Calculated properties

ordered In₀.₅Al₀.₅F₃ (P312) by DFT-r2SCAN => bulk modulus K 73 GPa
Nb4C3S2 (P-3m1) by r2SCAN+rVV10 => bulk modulus K 114 GPa